Calculated properties

Q: What does PBEsol give for the (11-20) surface of WSiC2 (P63mc) (4.6 Å film)?
A: The mean distance to the closest neighbouring atom is 1.874 Å, the separation of the film's two opposite outermost atomic planes is 3.206 Å and the shortest nearest-neighbor distance is 1.818 Å.